Calculated properties

We ran transition-state theory on ωB97M-V//r2SCAN+rVV10 on the reaction O-H* + HfI4 → O-HfI3* + HI at a full inhibitor layer of (dimethylamino)trimethylsilane (bound by SiMe3(NMe2) + H* → SiC3H9* + C2H7N; 2.5 per nm²) on amorphous HfO2 with 6.7 OH/nm² (in-plane cell area 1.19 nm², pressure of the gas 10 Pa) (remark: not checked against measurements; one patch of a glass that a learned potential made; with estimated vibrations) and found that its Arrhenius activation energy referenced to the adsorbed state at 250 °C is 1.47 eV, its log10 of the rate constant of the reverse reaction in s⁻¹ at 250 °C is -0.3, its −kB d ln k_des/d(1/T) of the gaseous product at 250 °C is 0.31 eV, its log10 of the desorption rate constant of the gaseous product in s⁻¹ at 250 °C is 12.5 and its log10 of the reactive sticking probability at 250 °C is -5.2. When WOCl4 adsorbed on a full inhibitor layer of aniline (bound by aniline + OH* → C6H6N* + H2O; 4.5 per nm²) on amorphous Al2O3 with 7.2 OH/nm² (1.11 nm² periodic slab model) is calculated with transition-state theory on optB88-vdW//r2SCAN+rVV10 (remark: not checked against measurements; one patch of a glass that a learned potential made; the slab has a lower form; with estimated vibrations), the log10 of the molecular desorption rate constant in s⁻¹ at 250 °C is 11.5 and the log10 of the molecular desorption rate constant in s⁻¹ at 400 °C is 12.7. We ran transition-state theory on optB88-vdW//r2SCAN+rVV10 on dimethylbis(methylcyclopentadienyl)hafnium adsorbed on a full inhibitor layer of butanethiol (bound by BuSH → C4H9S* + ½ H2; 6.1 per nm²), less one molecule per cell, on bare (110) face of tungsten (in-plane cell area 1.48 nm², pressure of the gas 10 Pa) (remark: not checked against measurements; the reference layer relaxed to a lower form; with estimated vibrations) and found that its log₁₀ of the equilibrium fractional surface coverage of the undissociated molecule at 250 °C, reactions excluded is -6.6. When the reaction C2H5O* + H2 → EtOH + H* at a full inhibitor layer of ethanol (bound by EtOH → C2H5O* + H*; 5.1 per nm²) on bare C54-TiSi2(001) (1.57 nm² cell, gas at 10 Pa) is calculated with transition-state theory on r2SCAN+rVV10 (remark: this method missed its lab check on layers' densities and losses; other bonds change too; the reference surface relaxed to a lower form; the slab has a lower form; the surface rearranged as it relaxed), the log10 of the rate constant of the reverse reaction in s⁻¹ at 250 °C is 9.6, the −kB d ln k_des/d(1/T) of the gaseous product at 250 °C is 1.06 eV, the log₁₀ of the Arrhenius prefactor for desorption of the gaseous reaction product, in s⁻¹, at 250 °C is 17.1 and the log10 of the desorption rate constant of the gaseous product in s⁻¹ at 250 °C is 6.9. We ran HSE06-D3(BJ)//r2SCAN+rVV10 on MoCl5 adsorbed on a full inhibitor layer of (dimethylamino)trimethylsilane (bound by SiMe3(NMe2) + H* → SiC3H9* + C2H7N; 2.7 per nm²) on native oxide of molybdenum, modeled as amorphous MoO3 with 4.1 OH per nm² (1.46 nm² periodic slab model) (remark: not checked against measurements; a surface atom is drawn up, over an unknown barrier; one patch of a glass that a learned potential made) and found that its energy of molecular adsorption, with negative values meaning bound is -0.35 eV. We ran transition-state theory on HSE06-D3(BJ)//r2SCAN+rVV10 on (cyclopentadienyl)tris(dimethylamido)hafnium adsorbed on Si(100)-(2×1), with one Cl on each dimer atom (1.18 nm² cell) (remark: not checked against measurements; an electron probably moves on adsorption) and found that its log10 of the molecular desorption rate constant in s⁻¹ at 150 °C is 12.2. We ran r2SCAN+rVV10 on the reaction Mo(CO)6 → Mo(CO)5* + CO* at a full inhibitor layer of acetic acid (bound by AcOH → C2H3O2* + ½ H2; 5.6 per nm²) on bare TiN(100) surface (1.78 nm² periodic slab model) (remark: not checked against measurements) and found that its apparent activation energy relative to the separated reactants is 1.15 eV, its activation energy Ea referenced to the adsorbed state is 1.65 eV, its ETS(inhibited) − ETS(uninhibited), each at its best site is 2.23 eV and its ΔEr for forming the adsorbed products from the non-interacting reactants is 0.93 eV. We ran optB88-vdW//r2SCAN+rVV10 on the reaction Hf(MeCp)2Me2 → C14H19Hf* + H* (by C-H scission; Hf(MeCp)2Me2 = dimethylbis(methylcyclopentadienyl)hafnium) on bare (0001) face of ruthenium (1.57 nm² periodic slab model) (remark: r2SCAN+rVV10 missed its lab check on barriers; a higher saddle may lie on the way; a lower path may exist) and found that its apparent activation energy relative to the separated reactants is -1.67 eV. When the reaction O-H* + MoO2Cl2 → O-MoO2Cl* + HCl on GaN(0001) with θ(OH) = 0.75 and θ(H2O) = 0.25 per top-layer Ga atom (in-plane cell area 1.05 nm², pressure of the gas 10 Pa) is calculated with transition-state theory on ωB97M-V//r2SCAN+rVV10 (remark: r2SCAN+rVV10 missed its lab check on sticking probabilities; a lower path may exist; includes a rearrangement of the surface; other bonds change too; the polar slab has an unscreened field; the slab has a lower form), the Arrhenius activation energy referenced to the adsorbed state at 250 °C is 1.12 eV and the log10 of the first-order rate constant for reaction of the adsorbed species, in s⁻¹, at 250 °C is 1.9. We ran transition-state theory on rev-vdW-DF2//r2SCAN+rVV10 on H2O adsorbed on a full inhibitor layer of trimethoxy(propyl)silane (bound by Si(nPr)(OMe)3 → SiC6H15O3* + ½ H2; 1.8 per nm²) on bare (111) face of platinum (in-plane cell area 1.67 nm², pressure of the gas 10 Pa) (remark: r2SCAN+rVV10 missed its lab check on layers' densities and losses) and found that its log₁₀ of the equilibrium fractional surface coverage of the undissociated molecule at 250 °C, reactions excluded is -7.5. We ran r2SCAN+rVV10 on tetrakis(dimethylamido)titanium adsorbed on a full inhibitor layer of acetylacetone (enol) (bound by Hacac + OH* → C5H7O2* + H2O; 2.0 per nm²), less one molecule per cell, on amorphous TiO2 with 4.1 OH/nm² (1.46 nm² periodic slab model) (remark: one patch of a glass that a learned potential made) and found that its shortest distance from the molecule's H to the surface's O is 2.35 Å, its h(Ti) of the precursor above the uppermost heavy atom of the unperturbed layer is -0.1 Å and its net Bader charge on the adsorbed molecule is 0.03 e. When the reaction Ru(tmm)(CO)3 → Ru(tmm)(CO)2* + CO (Ru(tmm)(CO)3 = tricarbonyl(trimethylenemethane)ruthenium) on α-cristobalite SiO2(101) with 4.9 OCH3 per nm² (1.63 nm² cell) is calculated with r2SCAN+rVV10 (remark: this method missed its lab check on barriers), the activation energy Ea referenced to the adsorbed state is 1.80 eV and the apparent activation energy relative to the separated reactants is 1.28 eV. We ran rev-vdW-DF2//r2SCAN+rVV10 on MoO2Cl2 adsorbed on a full inhibitor layer of acetic acid (bound by AcOH → C2H3O2* + ½ H2; 5.2 per nm²), less one molecule per cell, on bare cubic TaN(100), distorted (1.54 nm² cell) (remark: not checked against measurements; its electronic state is in doubt; the ideal slab's distortion is peculiar to this cell) and found that its energy of molecular adsorption, with negative values meaning bound is -3.59 eV. We ran transition-state theory on rev-vdW-DF2//r2SCAN+rVV10 on the reaction Ru(cymene)(chd) → Ru(cymene)* + chd (Ru(cymene)(chd) = (1,3-cyclohexadiene)(p-cymene)ruthenium) on wurtzite CoO(0001) with 5.7 bridging OH per nm² (a model of cobalt's native oxide) (1.40 nm² cell, gas at 10 Pa) (remark: this method missed its lab check on sticking probabilities; a higher saddle may lie on the way; a lower path may exist; its electronic state is in doubt; the saddle covers only part of the step; this method nearly closes the oxide's gap; with estimated vibrations) and found that its log10 of the net turnover frequency in s⁻¹ at 150 °C, neglecting competing reactions is -11.6, its log10 of the net turnover frequency in s⁻¹ at 250 °C, neglecting competing reactions is -9.6, its log10 of the net turnover frequency in s⁻¹ at 350 °C, neglecting competing reactions is -8.2 and its log10 of the net turnover frequency in s⁻¹ at 450 °C, neglecting competing reactions is -7.2. When HfCl4 adsorbed on a full inhibitor layer of (dimethylamino)trimethylsilane (bound by SiMe3(NMe2) → SiC5H14N* + ½ H2; 2.0 per nm²), less one molecule per cell, on bare (111) face of rhodium (0.99 nm² periodic slab model) is calculated with optB88-vdW//r2SCAN+rVV10 (remark: not checked against measurements; its electronic state is in doubt; r2SCAN+rVV10's magnetism here may be an artefact), the energy of molecular adsorption, with negative values meaning bound is -2.03 eV. We ran HSE06-D3(BJ)//r2SCAN+rVV10 on OH-terminated 4H-SiC(0001) (one OH per surface Si atom) (1.80 nm² periodic slab model) (remark: on the hexagonally stacked one of this polytype's two terraces) and found that its highest occupied level of the slab relative to vacuum is -6.27 eV and its conduction band minimum of the slab relative to vacuum is -2.90 eV. When an inhibitor layer of isopropanol (bound by iPrOH → C3H7O* + ½ H2) on bare (111) face of copper (1.48 nm² periodic slab model) is calculated with r2SCAN+rVV10 (remark: this method missed its lab check on layers' densities and losses), the coverage-dependent reaction energy per added molecule (0 to 0.7 molecules per nm²) is -0.74 eV. We ran transition-state theory on optB88-vdW//r2SCAN+rVV10 on the reaction N-[C6H12BO2]* + HfCl4 → N-HfCl3* + [C6H12BO2]Cl at a full inhibitor layer of pinacolborane (bound by HBpin + H* → BC6H12O2* + H2; 1.7 per nm²) on amorphous Si3N4 surface with 4.3 NH2 nm⁻² and 4.3 NH nm⁻² (in-plane cell area 1.16 nm², pressure of the gas 10 Pa) (remark: not checked against measurements; an unconfirmed saddle; its edge-sharing tetrahedra may be unusually reactive; one patch of a glass that a learned potential made; the slab has a lower form; with estimated vibrations) and found that its log10 of the net turnover frequency in s⁻¹ at 150 °C, neglecting competing reactions is -7.5, its log10 of the net turnover frequency in s⁻¹ at 250 °C, neglecting competing reactions is -3.6 and its log10 of the net turnover frequency in s⁻¹ at 350 °C, neglecting competing reactions is -1.9. When bis(ethylcyclopentadienyl)ruthenium adsorbed on bare TiC(100) surface (1.21 nm² periodic slab model) is calculated with transition-state theory on optB88-vdW//r2SCAN+rVV10 (remark: not checked against measurements), the Arrhenius activation energy Ea,des for desorption of the intact molecule, T = 250 °C is 0.97 eV, the log10 of the molecular desorption rate constant in s⁻¹ at 150 °C is 6.3, the log10 of the molecular desorption rate constant in s⁻¹ at 250 °C is 8.5, the log10 of the molecular desorption rate constant in s⁻¹ at 350 °C is 10.0 and the log10 of the molecular desorption rate constant in s⁻¹ at 450 °C is 11.0. We ran transition-state theory on optB88-vdW//r2SCAN+rVV10 on the reaction Zr(NMe2)4 → C8H23N4Zr* + H* (by C-H scission; Zr(NMe2)4 = tetrakis(dimethylamido)zirconium) on disordered RuO2 adlayer on Ru(0001) with surface OH coverage of 3.8 per nm² (model of native RuOx on Ru) (in-plane cell area 1.57 nm², pressure of the gas 10 Pa) (remark: r2SCAN+rVV10 missed its lab check on sticking probabilities; includes a change of the surface's moments; includes a rearrangement of the surface; its electronic state is in doubt; one patch of a glass that a learned potential made; the product can fall back, so it assumes a further step that takes 1 s; with estimated vibrations) and found that its log10 of the net turnover frequency in s⁻¹ at 150 °C, neglecting competing reactions is -4.2, its log10 of the net turnover frequency in s⁻¹ at 250 °C, neglecting competing reactions is -1.0, its log10 of the net turnover frequency in s⁻¹ at 350 °C, neglecting competing reactions is 0.4 and its log10 of the net turnover frequency in s⁻¹ at 450 °C, neglecting competing reactions is 0.4. We ran transition-state theory on r2SCAN+rVV10 on tetrakis(dimethylamido)hafnium adsorbed on clean β-Mo2N-type tetragonal W2N(001) (in-plane cell area 1.46 nm², pressure of the gas 10 Pa) (remark: not checked against measurements; the slab has a lower form) and found that its log₁₀ of the equilibrium fractional surface coverage of the undissociated molecule at 250 °C, reactions excluded is 0.0. We ran rev-vdW-DF2//r2SCAN+rVV10 on the reaction Ru(acac)3 → Ru(acac)2* + acac* (Ru(acac)3 = tris(acetylacetonato)ruthenium) on hydroxylated m-ZrO2(-111) with 4.5 bridging OH/nm² (1.33 nm² periodic slab model) (remark: not checked against measurements) and found that its ΔEr for forming the adsorbed products from the non-interacting reactants is -1.48 eV. We ran transition-state theory on rev-vdW-DF2//r2SCAN+rVV10 on HfCl4 adsorbed on a full inhibitor layer of butanethiol (bound by BuSH → C4H9S* + ½ H2; 5.7 per nm²), less one molecule per cell, on bare (111) face of iridium (in-plane cell area 1.59 nm², pressure of the gas 10 Pa) (remark: not checked against measurements; with estimated vibrations) and found that its log₁₀ of the equilibrium fractional surface coverage of the undissociated molecule at 250 °C, reactions excluded is -7.6. When the reaction C8H20NSi* + H2 → SiMe2(nBu)(NMe2) + H* at a full inhibitor layer of butyl(dimethylamino)dimethylsilane (bound by SiMe2(nBu)(NMe2) → SiC8H20N* + ½ H2; 2.0 per nm²) on bare (110) face of molybdenum (in-plane cell area 1.54 nm², pressure of the gas 10 Pa) is calculated with transition-state theory on r2SCAN+rVV10 (remark: this method missed its lab check on layers' densities and losses; a barrierless path may exist; a higher saddle may lie on the way), the log10 of the rate constant of the reverse reaction in s⁻¹ at 250 °C is 8.8 and the log10 of the reactive sticking probability at 250 °C is -1.8.